GdNb2Al4 (space group No. 139)
functional: PBEsol+SOC
average DOS within approximately ±0.2 eV of the Fermi level: 0.670 states/eV per atom
largest local magnetic moment (spin contribution): 6.822 μB
maximum absolute site-resolved orbital moment m_orb: 0.029 μB

Y3Pt2Hg3 (space group No. 189)
functional: BEEF-vdW
average DOS within approximately ±0.2 eV of the Fermi level: 0.663 states/eV per atom

V2Mn3CoGa2 (space group No. 160)
functional: MACE-MPA-0 (machine-learned potential)
volume: 12.3 Å³ per atom

Cs2LuInI6 (space group No. 123)
functional: DFT-LDA
remark: doubtful: it includes the strain energy of another functional's geometry
enthalpy of formation: -1.45 eV per atom

Ga2GeO5 (space group No. 58), pressure: 20 GPa
functional: GFN1-xTB (tight binding)
volume: 11.0 Å³ per atom

silica (space group No. 164)
functional: mBEEF
calculated band gap E_g: 7.31 eV
experiment: SiO2 (quartz, P3121): band gap = 9.0 eV (approximate)

Ba4ZrTaRu2O12 (space group No. 166)
functional: DFT (PBEsol)
remark: doubtful: the average over energy may be far from the value at the Fermi level itself, and can even change the other way
average DOS within approximately ±0.4 eV of the Fermi level: 0.296 states/eV per atom
spin polarisation near the Fermi level: -62.57 %

Ag8Sn2Sb (space group No. 12)
functional: DFT (PBEsol)
volume: 19.7 Å³ per atom

MoReSe4, ultrathin sheet, uniaxial strain ε_xx = -0.5%, x ∥ shortest lattice vector
functional: r2SCAN+SOC
average DOS within approximately ±0.2 eV of the Fermi level: 0.496 states/eV per atom

BaAl2TiO6 (space group P21/c), at 2.5 GPa
functional: r2SCAN meta-GGA
calculated band gap E_g: 3.40 eV

NbCrPt6 (space group P4/mmm)
functional: MACE-MPA-0 (machine-learned potential)
compression modulus: 242 GPa

Li7In (space group No. 2)
functional: DFT (PBEsol)
average DOS within approximately ±0.2 eV of the Fermi level: 0.388 states/eV per atom
Hill shear modulus: 9.89 GPa
polycrystalline Young's modulus (Hill): 25.33 GPa
ν_VRH: 0.281
longitudinal wave speed c_L in a polycrystal: 4.230 km s⁻¹
transverse sound velocity v_t of the polycrystalline aggregate: 2.335 km s⁻¹

Co2Ag3Al2 (space group No. 12), (001) plane strained biaxially by -2.4%
functional: r2SCAN meta-GGA
volume: 14.1 Å³ per atom

CoNi3Cu2 (space group No. 156)
functional: PET-OMat-S (machine-learned potential)
compression modulus: 180 GPa

Ti2PtSe6 (space group No. 12), pressure: 1.5 GPa
functional: r2SCAN+D3(BJ)
unit-cell edge length a: 15.56 Å
unit-cell parameter b: 3.583 Å
c-axis length: 7.257 Å
density: 6.548 g/cm3
average distance from each atom to its closest neighbor: 2.519 Å
shortest bond length from Se to its first coordination sphere: 2.506 Å

Cs2TlCl3 (space group No. 71)
functional: DFT (PBEsol)
enthalpy of formation: -1.66 eV per atom